We ran GGA-PBEsol on mercury gallium telluride (HgGaTe<sub>2</sub>) (space group R-3m, rhombohedral) (in the unit cell of InGaTe<sub>2</sub>) (remark: doubtful) and found that its density of states within about 0.2 eV of the Fermi energy is 0.250 states/eV per atom.
We ran revPBE on CrMnO4 (space group Cmmm) and found that its density of states within about 0.2 eV of the Fermi energy is 0.313 states/eV per atom, its electron spin polarization in an energy window around E<sub>F</sub> is -72.90 % and its largest on-site spin moment is 2.442 μ_B.